thortveitite (scandium disilicate), (110) surface; HSE06, as a correction to r²SCAN+rVV10; ionization potential from the HSE06 hybrid functional: 8.70 eV; E_vac − EC (HSE06): 2.27 eV
MgZrN2(100) [I4_1/amd]; HSE06, as a correction to r²SCAN; ionization potential from the HSE06 hybrid functional: 4.64 eV; E_vac − EC (HSE06): 3.04 eV
SrCaPb(100) [Pnma], against: Si; HSE06, as a correction to r²SCAN+rVV10 (remark: about 0.8 eV more on a face of like energy); ionization potential from the HSE06 hybrid functional: 2.31 eV; E_vac − EC (HSE06): 1.73 eV
Te2SO7 [Pmn21], (010) surface; HSE06, as a correction to r²SCAN+rVV10; ionization potential from the HSE06 hybrid functional: 9.21 eV; EA (HSE06, most stable surface): 4.23 eV
K2MoF5(001) [Pnma]; HSE06, as a correction to r²SCAN+rVV10 (remark: the crystal distorts in a learned potential); ionization potential from the HSE06 hybrid functional: 4.31 eV; EA (HSE06, most stable surface): -0.20 eV
Cu2BeSnS4 [I-4], (102) surface; HSE06, as a correction to r²SCAN+rVV10; ionization potential from the HSE06 hybrid functional: 6.02 eV; E_vac − EC (HSE06): 4.24 eV
ordered Mg0.2Hg0.8Te(001) [I-4m2]; HSE06, as a correction to r²SCAN+rVV10; ionization potential from the HSE06 hybrid functional: 5.07 eV; E_vac − EC (HSE06): 4.48 eV
MnCr2O4 (manganese chromite) [Fd-3m], (100) surface; HSE06, as a correction to r²SCAN+rVV10; ionization potential from the HSE06 hybrid functional: 5.27 eV; EA (HSE06, most stable surface): 1.46 eV
Sr2BiRuO6 [C2/m], (110) surface; HSE06, as a correction to r²SCAN+rVV10 (remark: about 1.4 eV more on a face of like energy); ionization potential from the HSE06 hybrid functional: 3.79 eV; EA (HSE06, most stable surface): 2.56 eV
BaIn2Te4(011) [Cccm]; HSE06, as a correction to r²SCAN+rVV10; ionization potential from the HSE06 hybrid functional: 5.79 eV; EA (HSE06, most stable surface): 4.24 eV
MgS [F-43m], (110) surface; HSE06, as a correction to r²SCAN+rVV10; ionization potential from the HSE06 hybrid functional: 7.22 eV; E_vac − EC (HSE06): 2.63 eV
CuGaSnS4(110) [I-4]; HSE06, as a correction to r²SCAN+rVV10; ionization potential from the HSE06 hybrid functional: 6.51 eV; E_vac − EC (HSE06): 4.20 eV
CdIn4Sb4Se(11-20) [R3m]; HSE06, as a correction to r²SCAN+rVV10; ionization potential from the HSE06 hybrid functional: 4.75 eV; EA (HSE06, most stable surface): 4.27 eV
CaVP2O7 [P-1], (001) surface; HSE06, as a correction to r²SCAN+U; ionization potential from the HSE06 hybrid functional: 5.41 eV; E_vac − EC (HSE06): 1.18 eV
ordered LiSn0.5Si0.5S2(110) [I-42m]; HSE06, as a correction to r²SCAN+rVV10 (remark: a learned potential puts a cut that couldn't be used 0.06 J/m² lower; the crystal distorts in a learned potential); ionization potential from the HSE06 hybrid functional: 5.67 eV; EA (HSE06, most stable surface): 3.14 eV
Cs4TlBr6(101) [P4/mnc]; HSE06, as a correction to r²SCAN+rVV10 (remark: the crystal distorts in a learned potential); ionization potential from the HSE06 hybrid functional: 4.83 eV; E_vac − EC (HSE06): 4.28 eV
ZrSeS [P3m1], (0001) surface; HSE06, as a correction to r²SCAN+rVV10; ionization potential from the HSE06 hybrid functional: 6.43 eV; E_vac − EC (HSE06): 5.07 eV
B3 beryllium sulphide(110); HSE06, as a correction to r²SCAN+rVV10; ionization potential from the HSE06 hybrid functional: 7.07 eV; EA (HSE06, most stable surface): 2.99 eV
Rb2Sn2O3 [R-3m], (0001) surface; HSE06, as a correction to r²SCAN+rVV10; ionization potential from the HSE06 hybrid functional: 2.60 eV; E_vac − EC (HSE06): 1.05 eV
BeO (beryllia) [Pm-3n], (110) surface; HSE06, as a correction to r²SCAN+rVV10; ionization potential from the HSE06 hybrid functional: 8.33 eV; EA (HSE06, most stable surface): 1.25 eV; vs experimental value: BeO (P63mc): electron affinity = 1.5 eV
MgSnF6 (magnesium hexafluorostannate) [R-3], (01-12) surface; HSE06, as a correction to r²SCAN+rVV10; ionization potential from the HSE06 hybrid functional: 12.56 eV; EA (HSE06, most stable surface): 4.74 eV
Ag2CdSiO4(001) [I-4]; HSE06, as a correction to r²SCAN+rVV10 (remark: the crystal distorts in a learned potential); ionization potential from the HSE06 hybrid functional: 5.85 eV; EA (HSE06, most stable surface): 4.61 eV
Bi14Te13S8 [R3], (0001) surface; HSE06, as a correction to r²SCAN+rVV10; ionization potential from the HSE06 hybrid functional: 4.98 eV; EA (HSE06, most stable surface): 4.46 eV
ZnInGaO4 (indium gallium zinc oxide) [P2_1/m], (001) surface; HSE06, as a correction to r²SCAN+rVV10; ionization potential from the HSE06 hybrid functional: 7.41 eV; EA (HSE06, most stable surface): 4.49 eV
C (carbon) [Immm], (101) surface; HSE06, as a correction to r²SCAN+rVV10; ionization potential from the HSE06 hybrid functional: 5.66 eV; EA (HSE06, most stable surface): 4.26 eV; vs experimental value: C (diamond, Fd-3m): electron affinity = -1.3 eV (hydrogen-terminated surface); C60 (fullerite, Fm-3m): ionisation energy = 6.2 eV (UPS)
Cd4OS3(110) [Pmn2_1]; HSE06, as a correction to r²SCAN+rVV10 (remark: about 0.4 eV less on a face of like energy); ionization potential from the HSE06 hybrid functional: 6.83 eV; EA (HSE06, most stable surface): 4.99 eV
CsHg(NO3)Cl2 [P63/mmc], (10-12) surface; HSE06, with the vacuum from r²SCAN+rVV10; ionization potential from the HSE06 hybrid functional: 8.05 eV; EA (HSE06, most stable surface): 3.04 eV
ordered Mg0.5Cd0.5Te(100) [P-4m2]; HSE06, as a correction to r²SCAN+rVV10; ionization potential from the HSE06 hybrid functional: 6.07 eV; E_vac − EC (HSE06): 3.71 eV
Ba2SiTe4(10-1) [P2_1/m]; HSE06, as a correction to r²SCAN+rVV10; ionization potential from the HSE06 hybrid functional: 4.17 eV; EA (HSE06, most stable surface): 2.51 eV
Cu3ScSe3(0001) [R-3], atoms: as cut; HSE06, as a correction to r²SCAN+rVV10; ionization potential from the HSE06 hybrid functional: 3.85 eV; E_vac − EC (HSE06): 2.20 eV
monoclinic ferric arsenate(011) [P2_1/c]; HSE06, as a correction to r²SCAN+rVV10 (remark: about 0.6 eV less on a face of like energy); ionization potential from the HSE06 hybrid functional: 9.70 eV; EA (HSE06, most stable surface): 5.58 eV
Y3ScO6(111) [Ia-3], against: InP; HSE06, as a correction to r²SCAN; ionization potential from the HSE06 hybrid functional: 6.89 eV; E_vac − EC (HSE06): 1.53 eV